Calculated properties

At the ωB97X-D3(BJ) level, gaseous PCl2(NCO)⁻ (doublet, anion of: dichloro(isocyanato)phosphine) shows a zero-point energy of 0.422 eV, a lowest harmonic wavenumber of 50 cm-1 and a highest harmonic wavenumber of 2337 cm-1.

According to HSE06-D3(BJ)//r²SCAN+rVV10, the reaction Hf(hfac)3* + F* → Hf vacancy + HfF(hfac)3(g) at a top Hf atom (originally bonded to 6 F) on amorphous HfOF<sub>2</sub> model (surface unit cell of 1.39 nm²) (remark: not checked against measurements; a state may be metastable; crowded by its periodic images; one site of one small amorphous model) has a desorption energy of the etch product of 2.17 eV.

According to r2SCAN meta-GGA, non-defect Al-O bond near the interface of a-Al<sub>2</sub>O<sub>3</sub> covered by a-ZrO<sub>2</sub> (1.0 Å into the amorphous Al2O3 from interface 1, total charge 0, reaction: among the atoms of Al-O + HF, a step that breaks Zr-F, Zr-F, O-Al, O-H and Al-O and forms O-H, Al-F and Al-F) (remark: one path at one site in one model; a more direct path may be much lower; an end point may not be fully relaxed; not checked against measurements) has a forward barrier of 1.42 eV and a reverse barrier of 1.59 eV.

At the r²SCAN ΔSCF level, a W atom (bonded to 2 O at 1.98 to 2.13 Å and 7 W at 2.70 to 3.27 Å; in the electrode's outer plane that the polarization points away from) in a stack of o-phase Hf<sub>0.5</sub>Zr<sub>0.5</sub>O<sub>2</sub> with W(001) top and bottom electrodes and 6.0 added O per nm² (remark: atoms' shifts narrowly missed their lab check; one small model of the interface; the stack has a lower, rebuilt form) shows a core-level W 4f7/2 binding energy (from the Fermi level, calibrated to one measured line) of 31.63 eV and a core-level W 4f binding-energy shift (relative to the mean line inside the electrode) of 0.65 eV.

At the GGA-PBEsol level, Zr<sub>i</sub> diffusion in BN (F-43m, No. 216) (path: the lowest for long-range travel, charge +2) (remark: not checked against measurements) shows a lowest principal value of the saddle's elastic dipole less the ground state's orientation average (positive if it expands the crystal) of -15.9 eV, a middle principal value of the saddle's elastic dipole less the ground state's orientation average (positive if it expands the crystal) of -5.5 eV and a highest principal value of the saddle's elastic dipole less the ground state's orientation average (positive if it expands the crystal) of 7.7 eV.

At the PBE0-D3(BJ)/SMD//B3LYP-D4 level, the aqueous cleavage of the Si-O bond of Si(OH)3-OC2H5 (a cluster model of deposited SiO2) by HF2⁻ (1 M etchant, 3 more waters treated explicitly, associative channel) (remark: this method missed its lab check) shows a Gibbs energy barrier at 25 °C (largest rise from the reactants or any minimum reached first) of 52.5 kJ/mol and a log10 of the Eyring rate per bond in s⁻¹ (25 °C, 1 mol/L of etchant) of 3.6.

At the rev-vdW-DF2 with HSE06 band edges level, substitutional boron on the carbon site in 4H-SiC (at the 2a Wyckoff position, CN = 4 (Si), d<sub>avg</sub> = 1.89 Å, Δμ<sub>i</sub> = 0 for all exchanged species, referenced to the pure elements) (remark: not checked against measurements) shows a formation energy with Fermi level in mid gap of 1.66 eV and a most stable charge with Fermi level in mid gap of -1 e.

At the RPBE//rev-vdW-DF2 level, anti-CdI2-type Ti<sub>2</sub>O (remark: not checked against measurements) shows a harmonic enthalpy of formation at 298 K (from solid Ti and O2 gas at 1 bar) of -1.656 eV/atom.

According to rev-vdW-DF2, CH<sub>3</sub>CH<sub>2</sub>CO adsorbed on the Co (0001) facet (remark: this method missed its lab check) has a formation energy (against CH4(g), H2O(g) and H2(g)) of 2.29 eV.

At the RPBE on rescaled r²SCAN geometries level, a freestanding (111) thin film (t = 1.18 nm) of Al<sub>3</sub>Sc (Pm-3m, No. 221) (5 atomic layers thick, top surface covered by an ordered chlorine overlayer at 3.5 atoms nm⁻²) (remark: this method missed its lab check on elements' work functions) shows a work function (mean of the top and bottom faces) of 4.30 eV.

At the r²SCAN-D4//ωB97X-D3(BJ) level, the gas-phase dissociative ionization e⁻ + ZrCl4(NHMe2) → ZrCl4 + HNMe2⁺ + 2 e⁻ (remark: not checked against measurements) shows a thermochemical threshold energy at 0 K of 8.97 eV.

According to rev-vdW-DF2, the reaction CH2CH* → CH2C* + H* on Cu(111) has a C-H distance in the transition state (breaking bond) of 1.75 Å, a magnitude of the transition state's imaginary frequency (rigid slab) of 817 cm-1, a net Bader charge on the adsorbate in the transition state of -0.52 e and a zero-point correction to the forward barrier of -0.15 eV.

According to rev-vdW-DF2, the bond-breaking step that turns adsorbed CH<sub>2</sub>C(N)NH<sub>2</sub> into adsorbed CH<sub>2</sub>C(N)NH plus hydrogen adatom on Ni/Si-terminated NiSi(111) (remark: not checked against measurements) has a reaction energy (each species adsorbed separately) of -0.37 eV.

At the LC-ωPBE-D3(BJ)/SMD//B3LYP-D4 level, Si(CH<sub>3</sub>)<sub>2</sub>(OH)–OSi(OH)<sub>3</sub> + H<sub>3</sub>PO<sub>4</sub> (aqueous Si–O cleavage, low-k organosilicate cluster model) (3 extra explicit H2O, [etchant] = 1 M, direct route, no adduct) (remark: this method missed its lab check; a structure keeps a stray imaginary mode) shows a Gibbs energy of the reactant complex relative to the separated reactants (25 °C) of 5.9 kJ/mol.

At the r2SCAN meta-GGA level, an In atom (bonded to 6 O; to 5 O without the defect; 3.90 Å from the defect) at an O vacancy (charge +2; the missing O was bonded to 4 In; nearest metals In at 2.0 Å, In at 2.1 Å, In at 2.3 Å, In at 2.6 Å and In at 3.4 Å) in amorphous In-Zn oxide (In:Zn = 2:1) (remark: not checked against measurements; a learned potential made the glass; without the cell's charged background, about 0.2 eV higher per unit of positive charge; with the core hole its sign may differ) shows an initial-state In 1s binding-energy shift (relative to its element's mean in the defect-free film) of 0.22 eV and an initial-state In 1s binding-energy shift (relative to the same atom without the defect) of 0.10 eV.

According to GGA-PBEsol, P impurity at the hcp-Ru Σ13(31-40)[0001] STGB (1 solute atom per 0.83 nm²) (remark: the same calculation in r2SCAN missed its lab check) has a segregation energy from a substitutional site in bulk Ru (negative if bound) (most stable site) of -2.23 eV.

According to ωB97M-V//ωB97X-D3(BJ), the gas-phase reaction SnBrI<sub>2</sub>⁻ → SnI<sub>2</sub> + Br⁻ (remark: not checked against measurements) has a dissociation energy at 0 K of 2.26 eV.

According to DD-RSH-CAM, substitutional strontium on the gallium site in ZnInGaO<sub>4</sub> (R3m, No. 160) has a distance from the Sr atom to its nearest neighbour, O (charge +1) of 2.16 Å, a displacement of the Sr atom from the lattice site (charge +1) of 0.65 Å, a distance from the Sr atom to its nearest neighbour, O (charge 0) of 2.23 Å, a displacement of the Sr atom from the lattice site (charge 0) of 0.02 Å, a distance from the Sr atom to its nearest neighbour, O (charge -1) of 2.24 Å and a displacement of the Sr atom from the lattice site (charge -1) of 0.04 Å.

At the ωB97M-V//ωB97X-D3(BJ) level, the gas-phase dissociation InBr3(NHMe2)⁻ → InBr3⁻ + HNMe2 (remark: not checked against measurements) shows a dissociation energy at 0 K of 0.52 eV.

At the HSE06 on r²SCAN geometries level, a Zn atom (neighbours O at 1.89, 1.97 and 2.01 Å; nearest metal In at 2.77 Å; 4.78 Å from the defect) with the most spin in its sphere at an O vacancy holding one H (charge 0; as H on metal; the missing O was bonded to 1 In, 1 Ga and 2 Zn; nearest metals Ga at 1.6 Å, Zn at 1.9 Å, In at 2.6 Å, Zn at 2.6 Å and Zn at 3.6 Å) in a-InGaZnO (In:Ga:Zn = 1:3:2) (remark: not checked against measurements; a learned potential made the glass; it may ionize in a larger cell; the isotropic part lacks core polarization; this form is never the stable one in HSE06) shows an isotropic ⁶⁷Zn hyperfine coupling of 380 MHz, a principal ⁶⁷Zn hyperfine value (smallest in size) of 368 MHz, a principal ⁶⁷Zn hyperfine value (middle in size) of 370 MHz and a principal ⁶⁷Zn hyperfine value (largest in size) of 403 MHz.

According to DD-r²SCAN, substitutional fluorine on the oxygen site neighboring substitutional aluminum on the zirconium site in monoclinic ZrO<sub>2</sub> (ground-state configuration in each charge state) (remark: not checked against measurements) has a relaxation volume (charge 0) of -2.6 Å³, a slope of the formation energy with tensile biaxial strain in the (001) plane (charge 0) of 155 meV/% and a slope of the formation energy with tensile strain under uniaxial stress along [100] (charge 0) of 13 meV/%.

At the HSE06-D3//r²SCAN+rVV10 level, AlMe3 adsorbed on Ge(100)-(2×1), with one H on each dimer atom (coverage 0.78 per nm², intact) (remark: not checked against measurements; counts from the monomer, though the vapour can be largely dimers) shows an adsorption energy (negative if bound) of -0.71 eV.

At the r²SCAN on r²SCAN+rVV10 geometries level, a surface O atom (bonded to Si; accepting an H bond from N, accepting an H bond from O; 0.5 Å below the adsorbate-free surface's top heavy atom) beside reacted Hf(NEtMe)4 (turned into C12H34HfN4 (with H2 from the slab, on O)) on α-cristobalite SiO<sub>2</sub> (101) with silanol number α<sub>OH</sub> = 4.9 nm⁻² (single silanols) (at a coverage of 0.61/nm²) (remark: other products may be lower) shows a Bader charge of O (ground state) of -1.54 e and a Bader charge of O (with the core hole, counting its charge) of -0.86 e.

According to r2SCAN meta-GGA, Nb at the Σ11 (332)[1-10] symmetric tilt grain boundary in bcc Mo (on a Mo site at a distance of 3.8 Å from the grain boundary plane, 1 solute atom per 0.93 nm² of boundary) (remark: this method missed its lab check) has a segregation energy from a substitutional site in bulk Mo (negative if bound) of 0.04 eV.

According to LAK + defect scattering theory, off-center Cl on the Li site in Al<sub>3</sub>Li (Pm-3m, No. 221) (remark: not checked against measurements) has a residual resistivity in the dilute limit of 9.32 μΩ cm per at.%.

According to HSE06 (relaxed in HSE06), H interstitial in amorphous In-Ga-Zn-O (In:Ga:Zn = 3:2:1) (structure 3, 174 atoms per cell) (remark: a learned potential made the glass; the activation energy is too high, to judge by measurements) has a long-range migration barrier from the deepest site (charge +1) of 1.48 eV.

At the ωB97X-D3(BJ) level, the MoH(O)F<sub>3</sub>···Al(CH<sub>3</sub>)<sub>2</sub>F product complex formed by gas-phase ligand exchange between MoOF<sub>4</sub> and AlH(CH<sub>3</sub>)<sub>2</sub> (S = 0) shows a Al-F distance (bond that the reaction forms) of 1.66 Å and a Al-F Mayer bond order (bond that the reaction forms) of 1.09.

According to r²SCAN+rVV10, a metal-ferroelectric-metal stack of (111)-oriented Pca2_1 HfO<sub>2</sub> and V-terminated VN(111) at zero bias (film thickness 6 cation planes, misfit strain taken up by rock-salt VN, sharp interfaces, no domain walls, P measured from cubic fluorite) (remark: this method missed its lab check; the electrode is strained by up to 7.3%; an electrode reconstructed; includes any change in the interface's bonding) has a change in the electron barrier on polarization switching (pointing away from the electrode minus toward it) of -0.16 eV, a change in the electron barrier on polarization switching (pointing away from the electrode minus toward it, scaled to a thick film) of -0.15 eV and an effective screening length of -0.021 Å.

At the GGA-PBEsol level, the band of the symmetric N-H stretch of hydrogen-bonded NH2 bonded to Si (the lower in wavenumber of 2 such; 2 modes per cell) at the reacting site after the step N-MoF5* + N2H4 → N-MoF4(NHNH2)* + HF (earlier: MoF6 binds at N-H and loses F as HF; one surface proton had also moved) on β-Si<sub>3</sub>N<sub>4</sub>(0001) (NH<sub>2</sub>: 6.0 nm⁻², NH: 6.0 nm⁻²) (1.5 nm² supercell) (remark: such values missed their lab check in r2SCAN+rVV10; the product may have lower forms) shows a harmonic wavenumber (intensity-weighted mean) of 3320 cm-1.

According to r²SCAN on r²SCAN+rVV10 geometries, a C atom (in C5H5Ru; bonded to H, 2 C and Ru; one of 5 alike) of the adsorbed product of the step RuCp2 → Ru(C5H5)* + C5H5* on bare W(110) (coverage 0.88 per nm²) (remark: the product may have lower forms) has a Bader charge of C (ground state) of -0.15 e, a Bader charge of C (with the core hole, counting its charge) of -1.25 e, an adsorbate's gain of Bader electrons with the core hole (which overstates the charge transfer) of 0.82 and a range of the initial-state C 1s shifts over the like atoms (highest less lowest) of 0.10 eV.

According to ωB97M-V//ωB97X-D3(BJ), cleavage of free SiH<sub>2</sub>ClI⁺ into SiHClI and H with the charge retained on the H fragment (remark: not checked against measurements) has a dissociation energy at 0 K of 7.60 eV.

According to HSE06 hybrid DFT, Ga<sub>0.75</sub>Sc<sub>0.25</sub>N (wurtzite), Al content 33.3% of cation sites (zero external stress, random alloy modelled by one Ga<sub>20</sub>Al<sub>16</sub>Sc<sub>12</sub>N<sub>48</sub> SQS) (remark: this method missed its lab check) has a computed band gap (counting any defect levels) of 4.27 eV.